Computed values

Compound	Symmetry	Theory	Remark	Direction-averaged hole mass m<sub>h</sub> (harmonic mean) [m_e]
GaAl3As3Sb	P3m1	MS-PBEl	-	0.254
RbSrCl2Br	P4/mbm	GGA-PBEsol	doubtful	1.640